Formula & Space group & Method & Remark & Energy of mixing from Hf2WPd and Hf2WAu in the P4/mmm structure [meV/atom] \\
\hline
orthorhombic Au$_{2}$Hf$_{6}$PdW$_{3}$ & Cmmm & WC & doubtful: it includes the strain energy of another functional's geometry & 4.068 \\